First-principles data

According to LDA, RuNi2Si6 [P-3m1] (+1.6% biaxial strain in the (0001) plane) has a N(E) within ~0.2 eV of EF of 0.274 states/eV per atom.
At the PBE level, Ag5CuIn2 intermetallic [#25] (under +5.4% shear between [100] and [001]) shows a N(E) within ~0.2 eV of EF of 0.338 states/eV per atom, an energy relative to the unstrained structure of 4.110 meV per atom and a shear component of the stress tensor of 1.239 GPa.
At the PBEsol level, InH2F [#123] (biaxially strained by -0.5% in the (001) plane) shows a N(E) within ~0.2 eV of EF of 0.068 states/eV per atom, an energy relative to the unstrained structure of 0.310 meV per atom and an average in-plane stress (σxx + σyy)/2 (tensile > 0) of -0.657 GPa.
According to PBEsol, the tantalum indium selenide TaInSe2 [#187] has a N(E) within ~0.2 eV of EF of 0.385 states/eV per atom, an average Fermi velocity of 4.483 10⁵ m/s, a direction-averaged ωp of 3.344 eV, an intraband plasma energy for polarisation parallel to the basal plane of 3.539 eV, a directionally averaged resistivity–mean free path product of 24.72 10⁻¹⁶ Ω m² and a bulk resistivity × MFP, basal plane of 22.10 10⁻¹⁶ Ω m².
At the PBE+U level, CuInF4 [Cmmm] (+1.8% shear strain between [010] and [100]) (remark: doubtful) shows a N(E) within ~0.2 eV of EF of 0.203 states/eV per atom and a spin polarisation of the electronic states near the Fermi level of -76.64 %.
According to LDA, PtCu3 [R-3m] (on the lattice of CoCu3) has a N(E) within ~0.2 eV of EF of 0.297 states/eV per atom and an average Fermi velocity of 9.430 10⁵ m/s.
According to PBE, δ′-niobium mononitride (initialized in the P63/mmc phase) has a N(E) within ~0.2 eV of EF of 0.205 states/eV per atom, an average Fermi velocity of 4.497 10⁵ m/s and a ΔE relative to the B1 phase of -152.6 meV per atom.
At the r²SCAN+rVV10 level, MoAs2 (molybdenum diarsenide) [#12] shows a N(E) within ~0.2 eV of EF of 0.341 states/eV per atom.
At the revPBE level, Ni2ZnCu intermetallic [#225] (remark: doubtful) shows a N(E) within ~0.2 eV of EF of 0.311 states/eV per atom.
According to LDA, Ta2NbCN2 [P3m1] has a N(E) within ~0.2 eV of EF of 0.407 states/eV per atom.
According to PBE, the palladium nickel phosphide PdNiP [#189] has a N(E) within ~0.2 eV of EF of 0.671 states/eV per atom.
At the PBE level, VSSe [#187] (at the lattice parameters of NbSSe) shows a N(E) within ~0.2 eV of EF of 0.444 states/eV per atom, a spin polarisation of the electronic states near the Fermi level of -57.00 % and a highest spin moment of any atom of 1.218 μB.
According to LDA, HfTiGeSi3 [#5] has a N(E) within ~0.2 eV of EF of 0.339 states/eV per atom.
At the PBE level, Mn2Fe3Ni5 intermetallic [#10] (biaxially strained by +3% in the (001) plane) shows a N(E) within ~0.2 eV of EF of 0.738 states/eV per atom, a spin polarisation of the electronic states near the Fermi level of -48.15 %, a highest spin moment of any atom of 3.404 μB, an energy relative to the unstrained structure of 15.19 meV per atom and an average in-plane stress (σxx + σyy)/2 (tensile > 0) of 6.254 GPa.
According to PW91, shandite-type Ni3Pb2Se2 [#166] has a N(E) within ~0.2 eV of EF of 0.525 states/eV per atom.
According to PBE, Co9Cu [Amm2] has a N(E) within ~0.2 eV of EF of 0.790 states/eV per atom, a spin polarisation of the electronic states near the Fermi level of -59.10 % and a highest spin moment of any atom of 1.691 μB.
At the LDA (VWN) level, the gadolinium cobalt boride GdCo3B2 [#191] (under uniaxial strain of -3% in the [0001] direction) shows a N(E) within ~0.2 eV of EF of 0.566 states/eV per atom, a spin polarisation of the electronic states near the Fermi level of -1.12 % and a highest spin moment of any atom of 6.897 μB.
According to r²SCAN, Heusler TiRu2Al has a N(E) within ~0.2 eV of EF of 0.857 states/eV per atom, an average Fermi velocity of 3.450 10⁵ m/s, a Voigt–Reuss–Hill shear modulus of 101.3 GPa, a modulus of elasticity (Hill average) of 264.7 GPa, an elastic tensor component C11 of 365.8 GPa and an elastic tensor component C12 of 159.9 GPa.
According to LDA, La2TiFeO6 [P4/mmm] has a N(E) within ~0.2 eV of EF of 0.388 states/eV per atom and a spin polarisation of the electronic states near the Fermi level of -55.64 %.
At the PBE level, MoSiC2 [#186] ((0001)-plane biaxial strain: +2%, cell clamped out of plane) (remark: doubtful: the average over energy may be far from the value at the Fermi level itself, and can even change the other way) shows a N(E) within ~0.2 eV of EF of 0.348 states/eV per atom.
According to PBEsol, CoPtNi2Al4 [I4/mmm] (-1.5% biaxial strain in the (001) plane) has a N(E) within ~0.2 eV of EF of 0.535 states/eV per atom, a spin polarisation of the electronic states near the Fermi level of -23.33 % and a highest spin moment of any atom of 0.709 μB.
At the PBEsol level, AgCuNiSn intermetallic [#216] shows a N(E) within ~0.2 eV of EF of 0.392 states/eV per atom and an average Fermi velocity of 8.426 10⁵ m/s.
According to PBEsol, a two-dimensional structure of PtSTe has a N(E) within ~0.2 eV of EF of 1.139 states/eV per atom.
At the PBEsol level, InSbPAs [Pmm2] shows a N(E) within ~0.2 eV of EF of 0.282 states/eV per atom.
At the PBE level, the potassium mercury arsenide K2HgAs [#194] (biaxially strained by +1% in the (10-10) plane) shows a N(E) within ~0.2 eV of EF of 0.483 states/eV per atom.
At the PBEsol level, the niobium zirconium oxide NbZrO4 [#115] shows a N(E) within ~0.2 eV of EF of 0.635 states/eV per atom.
According to SCAN, monoclinic tungsten diphosphide (under uniaxial strain of +1.2% in the [001] direction) has a N(E) within ~0.2 eV of EF of 0.238 states/eV per atom.
According to rev-vdW-DF2, CdSnO2 [P4/nmm] (on the lattice of MgSnO2) has a N(E) within ~0.2 eV of EF of 0.184 states/eV per atom.
At the r²SCAN+rVV10 level, 1T-tantalum(IV) sulfide shows a N(E) within ~0.2 eV of EF of 0.494 states/eV per atom and an average Fermi velocity of 5.399 10⁵ m/s.
At the PBEsol level, D022 VNi3 [I4/mmm] (at 6 GPa) shows a N(E) within ~0.2 eV of EF of 0.640 states/eV per atom and an average Fermi velocity of 2.806 10⁵ m/s.
At the r²SCAN+rVV10 level, MnFeCo3Ni3 intermetallic [#115] shows a N(E) within ~0.2 eV of EF of 0.734 states/eV per atom, a spin polarisation of the electronic states near the Fermi level of -60.57 % and a highest spin moment of any atom of 3.437 μB.
At the PBEsol level, Hg2TeS [#69] shows a N(E) within ~0.2 eV of EF of 0.499 states/eV per atom.